| Crystal | Space group | System | Functional | Remark | Result |
|---|---|---|---|---|---|
| monoclinic Y2NiF8(110) surface | #12 | thickness t = 5.5 Å | SOGGA | doubtful: it includes the strain energy of another functional's geometry | surface energy γ 1.02 J m⁻² |
| monoclinic HfZrTiPd2Ni2As4 | #6 | neutral As vacancy (V_As) (7-fold site), relative to the pure elements, supercell of 44 atoms | DFT (PBEsol) | - | formation energy E_f 3.27 eV |
| In2GaAl2As5 | I-4m2 | Zn substituting for Al, 1 in 6 | r2SCAN meta-GGA | - | cell length a 4.121 angstrom; c 29.36 angstrom; ⟨d⟩ from the doped site to its 4 NNs 2.470 angstrom; ΔV_atom/V_atom -0.139 % |
| tetragonal TaZnAl2 | #123 | - | HISS | - | DOS near EF (about ±0.4 eV) 0.295 states/eV per atom |
| monoclinic Sr2ZnTeO6 | #12 | N-on-O substitution (N_O) (5-fold site), site fraction 1/24 | HSE06 hybrid DFT | doubtful: it includes the strain energy of another functional's geometry | energy of substitution 5.17 eV |
| tetragonal MgYPd5P2 | #123 | - | mBEEF | - | DOS near EF (about ±0.4 eV) 0.247 states/eV per atom |
| Ba3Sc2BiO9 | P-3m1 | - | HSE06 hybrid DFT | - | DOS near EF (about ±0.4 eV) 0.486 states/eV per atom |
| hexagonal Ti2Sn | #194 | Lu-on-Ti substitution (Lu_Ti) (11-fold site), dopant: Lu, 4.17% | r2SCAN meta-GGA | - | cell length a 4.754 angstrom; c 5.652 angstrom; ⟨d⟩ from the doped site to its 11 NNs 3.010 angstrom; ΔV_atom/V_atom 1.605 % |
| RhZnSb | F-43m | (110) surface, 4.3 Å film | r²SCAN+D3(BJ) | - | theoretical VBM–CBM gap 0.00 eV |
| barium thioaluminate (BaAl2S4) | - | (100)-oriented film, ≈8-Å-thick layer with the outermost S substituted by Te, indices in the ordered crystal's lattice basis | HSE06 hybrid DFT | - | theoretical minimum direct band gap 3.436 eV |
| HfZrB4 | P6/mmm | - | DFT (PBEsol) | - | compression modulus 256 GPa |
| monoclinic Cd3Zn5S5Se3 | #8 | neutral Cd-on-Zn antisite (Cd_Zn) (site 3 of 5), simulation box of 32 atoms | DFT-LDA | - | theoretical widest band gap in the vicinity of the Fermi level 0.953 eV; theoretical energy of the lowest unoccupied state relative to the highest occupied state 0.953 eV |
| ZrTiMn4 | P-3m1 | (10-10) surface, 8.3 Å film | DFT (PBEsol) | - | slab thickness d between the centres of the outermost atoms 7.134 angstrom |
| trigonal cesium nitrite (CsNO2) | #152 | - | r2SCAN meta-GGA | - | theoretical widest band gap in the vicinity of the Fermi level 2.797 eV; theoretical energy of the lowest unoccupied state relative to the highest occupied state 2.797 eV |
| cubic LaAgZn2 | #225 | neutral Zn vacancy (V_Zn), simulation box of 32 atoms | r²SCAN+rVV10+SOC | - | DOS near EF (about ±0.4 eV) 0.491 states/eV per atom |
| tetragonal Rh5Zn4Si(101) surface | #123 | thickness t = 5.8 Å | N12 | - | DOS near EF (about ±0.2 eV) 0.829 states/eV per atom |